DFT results

Formula & Space group & System & Theory & Remark & Result \\
\hline
Si0.5Ge0.5(100)-(2 × 1) with singly H-capped dimer atoms and 4.9 × 10¹⁴ cm⁻² of H replaced by F & - & recoil ejection of F from the surface, kick along the outward normal to the F atom, which has 1 F-Si bond to the surface and is outermost, 1.22 nm² cell at 0 K, one trajectory after a recoil of 5.167 eV, the departing fragment being the kicked atoms with any ligands that hung on them, less any that have broken away & r2SCAN molecular dynamics & may be off, as the trajectory didn't conserve energy well & Δz of the departing fragment at 7.72 fs 0.53 Å; Δz of the departing fragment at 16.59 fs 1.02 Å; Δz of the departing fragment at 48.09 fs 1.52 Å; Δz of the departing fragment at 67.59 fs 2.02 Å; Δz of the departing fragment at 193.59 fs 2.50 Å \\
aluminium phosphide (AlP) & #216 & substitutional Mg on the Al site at the Al-core 30° Shockley partial, Burgers vector 1/6⟨112⟩, line along ⟨110⟩, glide plane (111), core structure: glide set, with its core atoms paired along the line, one defect per 15.5 Å of line & DFT-r2SCAN & - & d_min(Mg–X) in bulk, X = any neighboring atom, charge state -1 2.48 Å; Lowdin charge of Mg, bulk defect in charge state -1 1.45 e \\
the product complex of the gas-phase silylation Ni(tmeda)Cl2 + SiH4 → Ni(tmeda)(SiH3)Cl + HCl & - & triplet; tmeda: tetramethylethylenediamine & ωB97X-D3(BJ) & - & r_H–Cl (bond formed during the reaction) 1.31 Å; Mayer bond order of the new H–Cl bond made by the reaction 0.88 \\
polar orthorhombic (Pca21) Hf0.5Zr0.5O2 with Tb on 18.8% of the cation sites and compensating vacancies on 4.69% of the O sites & - & stress-free, one quasi-random Hf13Zr13Tb6O61 cell, lowest unconstrained path found for polarization reversal in 32 formula units & HSE06 on r2SCAN+rVV10 geometries & the polar phase is strongly distorted; a more distorted form of the stress-free polar phase is lower; 4f levels left out & calculated electronic band gap (at the transition state) 4.60 eV \\
reaction Ni(CH3CH(CH2)NC(CH3)NCH(CH3)CH3)* → Ni* + CH3CH(CH2)NC(CH3)NCH(CH3)CH3* on Ni/Si-terminated NiSi(010) (axes b < a < c) & - & - & rev-vdW-DF2 & this method puts whole depositions too far uphill & ΔE_r (each adsorbed species calculated separately) -0.01 eV \\
aqueous oxidation of the Si-Si bond of SiH(OH)-SiH2 in the ring SiH(OH)(SiH2)3 (a cluster model of amorphous silicon) by H2O2 & - & 3 further explicit waters, etchant at 1 mol/L, an alternative to the lowest path found, one-step oxidation & r2SCAN-D4/SMD//B3LYP-D4 & this method missed its lab check & free energy of activation ΔG_act (25 °C, max. rise from reactants or any prior minimum) 40.2 kJ/mol \\
Ru(0001) surface with a (2×2) overlayer of O in hcp hollows at 0.25 ML coverage & - & band of the Hf-N stretch of N bonded to two C, Hf and Ru (mixed with the skeletal bend at N bonded to two C, Hf and Ru; one mode per cell) at the reacting site after the step Hf(NMe2)4 → Hf(NMe2)3* + NMe2*, 1.0 nm² cell & DFT-PBEsol & the product may have lower forms & mean length of the bonds involved in the stretch 2.132 Å \\
F in a subsurface interstitial site below the mixed Si–Ti terminated (131) face of C54-phase TiSi2 & - & axes a < b < c, 1.4 F atoms/nm², most stable site 2.15 to 4.3 Å deep & r2SCAN+rVV10 on rescaled rev-vdW-DF2 geometries & the same calculation in rev-vdW-DF2 missed its lab check on pure metals; metastable, as a structure with a displaced host atom lies lower & F absorption energy relative to gas-phase HF − ½ H2 (negative = exothermic) 1.89 eV; energy difference ΔE with respect to F at the surface adsorption site 4.03 eV \\
bare InP(110) & - & C atom (in C2H5Zn; bonded to 2 H, C and Zn) of the adsorbed product of the step ZnEt2 → ZnEt* + Et*, coverage 0.68 per nm² & HSE06 ΔSCF on r2SCAN+rVV10 geometries & not checked against measurements; the product may have lower forms & C 1s BE shift from C bonded to 2 H, C and Zn in gaseous ZnEt2 -0.65 eV \\
hydroxylated α-Al2O3(0001), with 15.3 bridging OH per nm² & - & C atom (bonded to H, 2 C and La; one of 15 alike) of intact adsorbed LaCp3, coverage 0.73 per nm² & r2SCAN on r2SCAN+rVV10 geometries & - & ground-state q_Bader(C) -0.20 e; initial-state ΔBE(C 1s) range across like atoms (max − min) 0.15 eV \\
amorphous In-Ga-Zn oxide (In:Ga:Zn = 1:4:1) & - & O atom (neighbours Ga at 1.86 Å (which has 4 O), Ga at 1.90 Å (3 O), In at 2.25 Å (6 O); 2.49 Å from the defect) at an O vacancy with one H 3.0 Å away (charge 0; as a hydroxyl; the missing O was bonded to 1 In and 2 Ga; the metals nearest to the vacant site are Ga at 1.4 Å, In at 1.7 Å, Ga at 1.7 Å, Ga at 3.3 Å and Ga at 3.4 Å) & DFT-r2SCAN & not checked against measurements; a learned potential made the glass; it may ionize in a larger cell & contact hyperfine parameter for O-17 -47.1 MHz; smallest-magnitude ¹⁷O A-tensor principal component -41.8 MHz; ¹⁷O HFC tensor principal value of intermediate magnitude -42.4 MHz; principal ¹⁷O HFCC (largest in magnitude) -57.0 MHz \\
hexagonal gallium(III) nitride & - & nearest-neighbor Va_Ga–S_N pair, charge -1, spin 1/2, about C1 symmetry, nucleus: Ga with 4 N at 1.94 to 1.95 Å, 4.73 Å from the atom with the most spin & r2SCAN on HSE06 geometries & the isotropic part lacks core polarization; in a test radical the isotropic part was over 25% off the all-electron value & ⁶⁹Ga isotropic hyperfine coupling 5.30 MHz; anisotropic part (A∥ − a_iso)/2 of the ⁶⁹Ga hyperfine interaction 2.20 MHz \\
unsupported 8-cation-layer (101) slab cleaved from ferroelectric o-Hf0.5Zr0.5O2 (Pca21) & - & polar axis c, Hf and Zr in alternate planes, at -3% biaxial strain, bare & HSE06 on r2SCAN+rVV10 geometries & not checked against measurements; it may have no barrier to the lower form; only metastable; the k-mesh can miss a band edge & ionization potential (IP) on the positive-polarization side 4.90 eV; ionisation energy at the polarisation's negative face 7.57 eV; EA of the positively polarized surface 1.36 eV; E_ea (negatively polarised face) 4.03 eV; calculated electronic band gap (counting any surface states) 3.54 eV \\
isolated Ta adatom at the B-type step (triangular microfacet) on Hf(0001) & - & - & DFT-PBEsol & the same calculation in r2SCAN+rVV10 missed its lab check on barriers; the search for paths was incomplete; the adatom is metastable, as it's lower once it enters or rearranges the surface; a saddle lies slightly off the traced path; the saddle is unconfirmed & E_d on the upper terrace (hop mechanism) 0.046 eV; ΔE_ES for the hopping mechanism, E_TS(descent) − E_TS(terrace) 1.349 eV; step-edge (Ehrlich–Schwoebel) barrier for interlayer exchange, descent saddle minus terrace saddle -0.086 eV \\
amorphous Ga-Zn oxide (Ga:Zn = 1:5) & - & Zn atom (neighbours O at 1.92, 1.95 and 1.96 Å; H at 1.57 Å; nearest metal Zn at 2.93 Å; 1.57 Å from the defect) at interstitial H (charge -1; as H on metal; nearest metals Zn at 1.6 Å, Zn at 1.7 Å, Zn at 2.8 Å, Zn at 3.1 Å and Zn at 3.2 Å) & HSE06 on r2SCAN geometries & such values missed their lab check; a learned potential made the glass; usually not the lowest form at this charge; includes a lasting rearrangement of the glass & C_Q (e²qQ/h) of ⁶⁷Zn -15.0 MHz; electric-field-gradient (EFG) asymmetry η 0.37 \\
zirconium orthosilicate (ZrSiO4) & #141 & nearest-neighbor H_i–La_Zr pair, charge -1, spin 1/2, about C1 symmetry, nucleus: H with 1 O at 0.99 Å, part of the defect, 2.61 Å from the atom with the most spin & DD-PBE0 on HSE06 geometries & this charge is never the stable one & ¹H Fermi contact coupling 8.68 MHz; ¹H anisotropic hyperfine constant b (A∥ = a + 2b) 4.25 MHz; Voronoi spin population of the atom 0.016 electrons \\
2H-WS2 (P63/mmc) with Os on 4.17% of the W sites (7.7×10²⁰ cm⁻³) & - & bulk layered crystal, periodic array of neutral dopants, at the undoped r2SCAN+rVV10 lattice, site symmetry mm2, no spin-orbit coupling & LAK on r2SCAN+rVV10 geometries & not checked against measurements & E_C at 0.25 of K→H minus E_CBM (undoped host) 0.163 eV; change upon doping in the energy offset from the CBM of the conduction valley at fractional position 0.25 on the path from K to H 0.037 eV \\
oxidation of the Si-Si linkage in SiH(SiH3)2-SiH3 (a molecular model of silicon) in aqueous media with H2O2 as the oxidant & - & 2 further explicit waters, etchant at 1 mol/L, an alternative to the lowest path found, one-step oxidation & r2SCAN-D4/SMD//B3LYP-D4 & this method missed its lab check & free energy of activation ΔG_act (25 °C, max. rise from reactants or any prior minimum) 92.4 kJ/mol \\
alpha-quartz SiO2 & P3221 & P on Si's site next to P on Si's site, net spin 1 μB at charge -1 and 0 μB at charge -2, in a metastable form at charge -2 & DFT-HSE06 & one charge is never the lowest (negative U); it has rearranged away from the named sites; such values missed their lab check & ΔE_rel at q = -1, initial geometry q = -2 2.26 eV; ΔE_rel at q = -2, initial geometry q = -1 2.46 eV \\
amorphous multicomponent oxide with In, Ga and Zn cations in a mole ratio of 10:1:1 & - & O atom (bonded to 3 In at 2.01 to 2.19 Å), defect-free, quenched sample 6 & LAK on r2SCAN geometries & such values missed their lab check; a learned potential made the glass & ¹⁷O QCC (C_Q) -3.27 MHz \\
ZrO2 (polar orthorhombic Pca2₁) doped with Lu on 6.25% of the cation sublattice and charge-balanced by vacancies on 1.56% of O sites & - & (111) film at -2% biaxial strain, one quasi-random Zr30Lu2O63 cell, uniform polarization reversal with oxygen crossing the cation planes, through Pbcm & r2SCAN+rVV10 & not checked against measurements & ferroelectric switching energy barrier 122.4 meV per formula unit; ΔE between final and initial polarization states, E_final − E_initial, with dopants kept on their original sites 6.8 meV per formula unit; ferroelectric polarization P_s along c, half of the total reversal 2P_s 65.7 μC cm⁻²; spontaneous polarization along the film normal 39.1 μC cm⁻² \\
InGaZnO4 with an amorphous structure & - & In atom (bonded to 6 O; 3.74 Å from the defect) at an O vacancy holding one H (charge -1; as H on metal; the missing O was bonded to 3 In and 1 Zn; nearest metals In at 2.1 Å, In at 2.1 Å, In at 2.4 Å, Zn at 2.4 Å and Zn at 3.0 Å) & LAK on r2SCAN geometries & such values missed their lab check, which had only other elements; a learned potential made the glass; it may ionize in a larger cell; metals trap two of the electrons, and in HSE06 such forms are almost never as stable as charge +1 & nuclear quadrupole interaction constant C_Q(¹¹⁵In) -195 MHz \\
amorphous indium-zinc oxide (1:5 In:Zn) & - & Zn atom (bonded to 3 O; 3.45 Å from the defect) at an O vacancy (charge +2; the missing O was bonded to 4 Zn; nearest metals Zn at 1.9 Å, Zn at 2.2 Å, Zn at 2.5 Å, Zn at 2.5 Å and Zn at 3.3 Å) & HSE06 on r2SCAN geometries & such values missed their lab check; a learned potential made the glass & C_Q (e²qQ/h) of ⁶⁷Zn 53.8 MHz \\
a shorted capacitor of tetragonal (P4mm) PbTiO3 (001) between Al(001) electrodes & - & 16 cation planes thick, ending in TiO2 below and PbO above, fcc Al strained to fit the film, abrupt single-domain model, at the bottom electrode & PBEsol on r2SCAN+rVV10 geometries & the same calculation in r2SCAN+rVV10 missed its lab check; carriers spilled into the film in r2SCAN+rVV10, so barriers and fields reflect a pinned band edge, not the interface; an electrode reconstructed; sensitive to the k-mesh; includes any change in the interface's bonding & change in electron Schottky barrier height on polarization reversal (P away from minus toward the electrode) 0.35 eV \\